rhombohedral Ga₄Al₃N₄As₃ (R3m); PET-OMAD-S (machine-learned potential); elastic stiffness constant C44: 32.26 GPa; Poisson's ratio (Hill): 0.342; empirically estimated Vickers hardness: 5.444 GPa; longitudinal sound velocity v_l (polycrystalline): 5.519 km/s; aggregate shear-wave velocity V_S: 2.706 km/s; Debye temperature Θ_D from the average sound velocity: 363.4 K